Simulation summary

When LaAuO2 (space group Pnnm) (+1.5% biaxial strain in the (010) plane, other dimensions held) is calculated with r2SCAN, the electron effective mass is 0.44 m_e.